Simulation summary

one adsorbed Al atom at a B-type step (triangular microfacet) of Al(111) with an alternating Al–Mn step edge
functional: transition-state theory on PBEsol
remark: the same calculation in r2SCAN+rVV10 missed its lab check on barriers; the added element's arrangement is assumed; only a scale, as the barrier is under 3 kT
per-path rate constant for interlayer hopping down the step at 25 °C: 8.7e+11 s⁻¹
per-path rate constant for interlayer hopping down the step at 100 °C: 8.8e+11 s⁻¹
per-path rate constant for interlayer hopping down the step at 250 °C: 8.9e+11 s⁻¹
per-path rate constant for interlayer hopping down the step at 400 °C: 8.9e+11 s⁻¹

one adsorbed cobalt atom at a step with a triangular microfacet (B type) on the (111) surface of gold
functional: transition-state theory on RPBE with r2SCAN+rVV10's prefactor
remark: the same calculation in r2SCAN+rVV10 missed its lab check on barriers
per-path rate constant for interlayer hopping down the step at 25 °C: 420000 s⁻¹
per-path rate constant for interlayer hopping down the step at 100 °C: 1e+07 s⁻¹
per-path rate constant for interlayer hopping down the step at 250 °C: 3.8e+08 s⁻¹
per-path rate constant for interlayer hopping down the step at 400 °C: 2.8e+09 s⁻¹